Simulation summary

Compound	System	Functional	Remark	Result
bare rutile SnO2(110)	ordered monolayer of the phosphonic acid C12H27O3P (R-PO(OH)2 → RPO3H* + H*, R = dodecyl, H* on a surface anion), 3.11 molecules per nm², 2 per cell	rev-vdW-DF2	this kind of calculation missed its lab check; sensitive to the slab's thickness; such changes were mostly too negative; a proton has passed between the heads, so the equation gives their average form	WF shift vs. uncoated substrate (flat-band vacuum-level step) -1.35 eV
bare Cu(100)	ordered monolayer of the alcohol C12H26O (R-OH → RO* + ½ H2, R = dodecyl), 5.26 molecules per nm², 2 per cell	rev-vdW-DF2	this kind of calculation missed its lab check; such changes were mostly too negative	coating-induced work function change -1.23 eV
adsorbate-free wurtzite-structure ZnO(10-10)	ordered monolayer of the carboxylic acid C8H8O2 (R-COOH → RCOO* + H*, R = benzyl, H* on a surface anion), 3.98 molecules per nm², 2 per cell	BEEF-vdW on rev-vdW-DF2 geometries	this kind of calculation missed its lab check; such changes were mostly too negative	WF shift vs. uncoated substrate (flat-band vacuum-level step) -0.30 eV
bare Ag(111) substrate	ordered monolayer of the amine C18H39N (R-NH2 → RNH2*, R = octadecyl), 3.97 molecules per nm², 2 per cell	rev-vdW-DF2	this kind of calculation missed its lab check; such changes were mostly too negative; not every molecule is bonded to the surface	coating-induced work function change -1.56 eV
pristine (10-10) face of AlN	ordered monolayer of the amine C12H27N (R-NH2 → RNH2*, R = dodecyl), 4.32 molecules per nm², 2 per cell	rev-vdW-DF2	this kind of calculation missed its lab check; such changes were mostly too negative; protons moved, so the layer isn't quite the equation's product	WF shift vs. uncoated substrate (flat-band vacuum-level step) -0.64 eV
bare Pt(111) substrate	ordered monolayer of the carboxylic acid C13H10O2 (R-COOH → RCOO* + ½ H2, R = biphenyl-4-yl), 4.28 molecules per nm², 2 per cell	optB88-vdW on rev-vdW-DF2 geometries	this kind of calculation missed its lab check; such changes were mostly too negative; noisy by about 0.05 eV	coating-induced work function change -2.26 eV
bare La₂O₃(0001) in its hexagonal polymorph	ordered monolayer of the carboxylic acid C5H10O2 (R-COOH → RCOO* + H*, R = butyl, H* on a surface anion), 3.74 molecules per nm², 2 per cell	optB88-vdW on rev-vdW-DF2 geometries	this kind of calculation missed its lab check; such changes were mostly too negative; includes a rearrangement of the surface	WF shift vs. uncoated substrate (flat-band vacuum-level step) -0.93 eV
bare GaN(10-10)	ordered monolayer of the carboxylic acid C13H26O2 (R-COOH → RCOO* + H*, R = dodecyl, H* on a surface anion), 2.43 molecules per nm², 2 per cell	r²SCAN+rVV10 on rev-vdW-DF2 geometries	this kind of calculation missed its lab check; such changes were mostly too negative	WF shift vs. uncoated substrate (flat-band vacuum-level step) -1.05 eV
pristine (110) face of NiAl	ordered monolayer of the alkyne C10H18 (R-C≡CH → RCC* + ½ H2, R = octyl), 4.33 molecules per nm², 1 per cell	rev-vdW-DF2	this kind of calculation missed its lab check; such changes were mostly too negative	coating-induced work function change -1.39 eV
α-quartz SiO2(10-10) with 7.6 vicinal silanols per nm²	ordered monolayer of the silanetriol C4H12O3Si (O-H* + R-Si(OH)3 → O-Si(OH)2R* + H2O, R = butyl), 3.82 molecules per nm², 1 per cell	BEEF-vdW on rev-vdW-DF2 geometries	this kind of calculation missed its lab check; such changes were mostly too negative; the silanes aren't cross-linked	WF shift vs. uncoated substrate (flat-band vacuum-level step) -0.31 eV
HfO₂(001) (monoclinic), hydroxylated, 7.6 bridging OH·nm⁻²	ordered monolayer of the aminosilane C8H21NSi (O-H* + R-SiMe2(NMe2) → O-SiMe2R* + HNMe2, R = butyl), 2.53 molecules per nm², 2 per cell	optB88-vdW on rev-vdW-DF2 geometries	this kind of calculation missed its lab check; such changes were mostly too negative	WF shift vs. uncoated substrate (flat-band vacuum-level step) -0.31 eV
bare Rh(111) substrate	ordered monolayer of the thiol C12H23F3S (R-SH → RS* + ½ H2, R = 12,12,12-trifluorododecyl), 3.22 molecules per nm², 1 per cell	optB88-vdW on rev-vdW-DF2 geometries	this kind of calculation missed its lab check; such changes were mostly too negative; noisy by about 0.05 eV	coating-induced work function change -0.25 eV